TiIr2 in C2/m was studied in r2SCAN+rVV10, where its density of states within about 0.4 eV of the Fermi level equals 0.561 states/eV per atom.

The (100) surface of ThCrS3 in Pnma (3.5 Å film) was studied in HSE06 (remark: not the ground state), where its theoretical band gap equals 2.5 eV.

Within HSEsol, a (11-20) slab of Nb4InC2Se in P-6m2 (8.1 Å thick film) is found to have a density of states within about 0.2 eV of the Fermi level of 0.363 states/eV per atom.

Rb2PdI6 (rubidium hexaiodopalladate) in I4/m was studied in mTASK, where its theoretical smallest direct gap equals 0.944 eV.